DFT results

Task: estimate the r2SCAN result for a tantalum interstitial in rhombohedral barium titanate (remark: the guest may have taken a host atom's site).
Answer: Bader charge of the Ta atom (defect charge +5) 2.92 e and Bader charge of the Ta atom (defect charge +4) 2.97 e